Computed values

DFT (r2SCAN) gives cubic niobium-tin (uniaxial strain ε = -2% along [111]) a density of states within about 0.2 eV of the Fermi level of 1.273 states/eV per atom and a uniaxial stress, positive in tension of -1.102 GPa. HISS gives ZrPdIn (space group Cmcm) a density of states within about 0.2 eV of the Fermi level of 0.457 states/eV per atom. HISS predicts that Zn2GaAl (space group C2/m) (at 16 GPa) has a density of states within about 0.2 eV of the Fermi level of 0.240 states/eV per atom and a mean Fermi velocity of 15.88 10⁵ m/s. SCAN gives Sc2AgZn (space group P4/mmm) a density of states within about 0.2 eV of the Fermi level of 0.597 states/eV per atom and a mean Fermi velocity of 3.932 10⁵ m/s. DFT (r2SCAN) predicts that HfZr4 (space group Immm) (remark: doubtful: the cells may differ in a second way, such as a distortion that only some of them made, so their differences needn't come from the stated change) has a density of states within about 0.2 eV of the Fermi level of 0.821 states/eV per atom. hybrid DFT (HSE06) predicts that Mo2GeSi3 (space group Amm2) has a density of states within about 0.2 eV of the Fermi level of 0.053 states/eV per atom. r²SCAN+D3(BJ) predicts that Hf3SSe3Te2 (space group P3m1) has a density of states within about 0.2 eV of the Fermi level of 0.157 states/eV per atom. DFT-LDA predicts that cobalt monosilicide (CoSi) (space group Immm) (applied [010]–[001] shear of +2.25%) has a density of states within about 0.2 eV of the Fermi level of 0.554 states/eV per atom and a mean Fermi velocity of 3.062 10⁵ m/s. DFT-LDA gives Sr2NiCuAs2 (space group P-6m2) (in the unit cell of Sr2NiCuP2) a density of states within about 0.2 eV of the Fermi level of 0.368 states/eV per atom. DFT (r2SCAN) gives Sc3Co2Ga (space group P4/mmm) (uniaxial strain ε = -3.6% along [001]) a density of states within about 0.2 eV of the Fermi level of 0.420 states/eV per atom, a spin polarisation near the Fermi level of 41.56 %, a largest spin moment on one atom of 1.313 μB and a uniaxial stress, positive in tension of -3.058 GPa. DFT-LDA gives CrNi5 (space group P4/mmm) a density of states within about 0.2 eV of the Fermi level of 1.608 states/eV per atom, a spin polarisation near the Fermi level of -47.91 % and a largest spin moment on one atom of 0.576 μB. rSCAN gives MoPd4 (space group R-3m) (-1.5% equibiaxial strain in (0001)) a density of states within about 0.2 eV of the Fermi level of 1.247 states/eV per atom.